| formula | space group | case | theory | result |
|---|---|---|---|---|
| W2FeB2 | P4/mbm | Al substituting for B, 1 in 12 | vdW-DF-cx | density of states N(E) averaged over approximately EF ± 0.4 eV 0.541 states/eV per atom; degree of spin polarisation around EF -27.11 %; total spin magnetic moment of the cell 10.17 μB; largest atomic spin magnetic moment 1.699 μB |
| MnFe15 | Pm-3m | neutral Fe vacancy (site 2 of 4), 32-atom cell | r2SCAN meta-GGA | density of states N(E) averaged over approximately EF ± 0.4 eV 0.758 states/eV per atom; degree of spin polarisation around EF -58.41 %; total spin magnetic moment of the cell 84.09 μB; largest atomic spin magnetic moment 3.390 μB |
| TaMo3Se7Te | Cm | - | mBEEF | density of states N(E) averaged over approximately EF ± 0.4 eV 0.370 states/eV per atom |
| SnSi6C4Ge3 | Cm | - | DFT-LDA | density of states N(E) averaged over approximately EF ± 0.4 eV 0.155 states/eV per atom |
| NbRuPt2 | P4/mmm | neutral H interstitial, 32-atom cell | GGA-PBEsol | density of states N(E) averaged over approximately EF ± 0.4 eV 0.568 states/eV per atom |
| ordered LaAs0.5Sb0.5 | P63/mmc | - | r2SCAN meta-GGA | density of states N(E) averaged over approximately EF ± 0.4 eV 0.155 states/eV per atom |
| Zr6CO | R32 | neutral carbon interstitial (C_i), 32-site supercell | GAM | density of states N(E) averaged over approximately EF ± 0.4 eV 0.788 states/eV per atom |
| WMoRu5Ir | Amm2 | - | r2SCAN meta-GGA | density of states N(E) averaged over approximately EF ± 0.4 eV 0.828 states/eV per atom |